Calculated properties

When gaseous CH2FCl (name: chlorofluoromethane) is calculated with binary-encounter-Bethe (BEB) theory on Hartree-Fock orbitals with an ωB97M-V threshold (remark: not checked against measurements), the total EI cross section (100 eV) is 6.24 Å², the total EI cross section (200 eV) is 5.19 Å², the total EI cross section (500 eV) is 3.16 Å² and the total EI cross section (1000 eV) is 1.95 Å².

We ran binary-encounter-Bethe (BEB) theory on Hartree-Fock orbitals with an ωB97M-V threshold on gaseous IrOCl2 (name: dichlorooxoiridium) (remark: not checked against measurements; its ionization threshold is unsure; Hartree-Fock's electronic state may differ from DFT's) and found that its total EI cross section (100 eV) is 11.2 Å², its total EI cross section (200 eV) is 9.22 Å², its total EI cross section (500 eV) is 5.56 Å² and its total EI cross section (1000 eV) is 3.41 Å².

When gaseous SbF2Br (name: bromodifluoroantimony) is calculated with binary-encounter-Bethe (BEB) theory on Hartree-Fock orbitals with an ωB97M-V threshold (remark: not checked against measurements), the total EI cross section (100 eV) is 8.69 Å², the total EI cross section (200 eV) is 7.11 Å², the total EI cross section (500 eV) is 4.30 Å² and the total EI cross section (1000 eV) is 2.65 Å².

We ran binary-encounter-Bethe (BEB) theory on Hartree-Fock orbitals with an ωB97M-V threshold on gaseous TaCl5(CO) (name: carbonylpentachlorotantalum) (remark: not checked against measurements; its ionization threshold is unsure; Hartree-Fock's electronic state may differ from DFT's) and found that its total EI cross section (100 eV) is 19.9 Å², its total EI cross section (200 eV) is 15.9 Å², its total EI cross section (500 eV) is 9.31 Å² and its total EI cross section (1000 eV) is 5.65 Å².

When gaseous InMeBr2 (name: dibromo(methyl)indium) is calculated with binary-encounter-Bethe (BEB) theory on Hartree-Fock orbitals with an ωB97M-V threshold (remark: not checked against measurements), the total EI cross section (100 eV) is 13.7 Å², the total EI cross section (200 eV) is 10.7 Å², the total EI cross section (500 eV) is 6.27 Å² and the total EI cross section (1000 eV) is 3.81 Å².

When gaseous TaCl4(NSi2H6) (name: tetrachloro(disilylamido)tantalum) is calculated with binary-encounter-Bethe (BEB) theory on Hartree-Fock orbitals with an ωB97M-V threshold (remark: not checked against measurements; Hartree-Fock's electronic state may differ from DFT's), the total EI cross section (100 eV) is 24.0 Å², the total EI cross section (200 eV) is 18.6 Å², the total EI cross section (500 eV) is 10.7 Å² and the total EI cross section (1000 eV) is 6.45 Å².

We ran binary-encounter-Bethe (BEB) theory on Hartree-Fock orbitals with an ωB97M-V threshold on gaseous WO2H(OiPr) (name: hydrido(isopropoxo)dioxotungsten) (remark: not checked against measurements; Hartree-Fock's electronic state may differ from DFT's) and found that its total EI cross section (100 eV) is 15.1 Å², its total EI cross section (200 eV) is 12.7 Å², its total EI cross section (500 eV) is 7.79 Å² and its total EI cross section (1000 eV) is 4.81 Å².

We ran binary-encounter-Bethe (BEB) theory on Hartree-Fock orbitals with an ωB97M-V threshold on gaseous GeH3Et (name: ethylgermane) (remark: not checked against measurements) and found that its total EI cross section (100 eV) is 9.59 Å², its total EI cross section (200 eV) is 7.34 Å², its total EI cross section (500 eV) is 4.18 Å² and its total EI cross section (1000 eV) is 2.50 Å².